Simulation summary

Calculations on an O atom (bonded to 2 In and 1 Ga; 3.92 Å from the defect) at an O vacancy holding one H (charge +1; as H on metal; the missing O was bonded to 2 In, 1 Ga and 1 Zn; nearest metals In at 2.0 Å, Zn at 2.2 Å, In at 2.8 Å, Ga at 3.3 Å and Ga at 3.5 Å) in amorphous phase of InGaZnO4 (270 K/ps quench) with r2SCAN (remark: such values missed their lab check; a learned potential made the glass; includes a lasting rearrangement of the glass) yield an oxygen-17 quadrupolar coupling C_Q of 4.28 MHz and an asymmetry parameter η of the electric field gradient tensor of 0.58.